With r²SCAN, we obtain for Sn substituting for P in Cu3PSe4 in Pmn21 (1 in 4) a substitution energy of -0.8 eV. Calculations on the (100) face of Mg₃SSe₂ in Immm (9.5-Å-thick slab) with r2SCAN+D4 yield a surface energy of 1.0 J/m². With BEEF-vdW, we obtain for the (100) face of Ir₃Co in Imm2 (5.4-Å-thick slab) a net magnetic moment of 0.7 μB per atom. With HSE03, we obtain for an Os-on-Fe substitution (Os_Fe) in FeGe₂ in I4/mcm (1 of 8 replaced) a density of states within about 0.4 eV of the Fermi level of 0.246 states/eV per atom, a spin polarisation near the Fermi level of 29.03 %, a net spin moment of the cell of 16.34 μB and a largest spin moment on one atom of 2.933 μB. Calculations on the (010) surface of BaAsF in C2/m (6.7 Å film) with PBEsol yield an ionization potential of 2.7 eV. Calculations on Zr substituting for Ti in Ti2Co3Al in Cmmm (1 in 8) with PBEsol yield a substitution energy of 0.6 eV. Calculations on Cu₂ZnSnSeTe₃ in Cm with PET-OMAD-S (machine-learned potential) yield a lowest optical phonon at the zone centre (negative if imaginary) of 48.77 cm⁻¹. With LDA, we obtain for Ba₃Sr₃BiSb₂Cl₃ in Cm (remark: doubtful: it includes the strain energy of another functional's geometry) an energy of mixing from BaSrSbCl and BaSrBiCl in the R3m structure of 0.177 meV/atom.